Simulation summary

Pnnm CaBr2(110) on Fd-3m Si(110) was studied in r2SCAN+rVV10 with HSE06 band edges, where its barrier height for holes going from the film to the substrate equals -2.39 eV and its barrier height for electrons going from the substrate to the film equals 2.38 eV.
Within r2SCAN+rVV10 with HSE06 band edges, Cu3VS4(110) (P-43m) on an AlSb(110) (F-43m) substrate is found to have a barrier height for holes going from the film to the substrate of -0.837 eV and a barrier height for electrons going from the substrate to the film of -0.389 eV.